{"compound": "K2ZrO3", "space_group": "Pnma", "method": "r²SCAN", "per-axis rms displacement of K atoms from equilibrium at 298 K [angstrom]": 0.131, "per-axis rms displacement of Zr atoms from equilibrium at 298 K [angstrom]": 0.084, "per-axis rms displacement of O atoms from equilibrium at 298 K [angstrom]": 0.120}
{"compound": "BiS", "space_group": "P-3m1", "method": "r²SCAN+rVV10", "total DOS at the Fermi energy calculated with SOC [per eV per atom]": 0.08}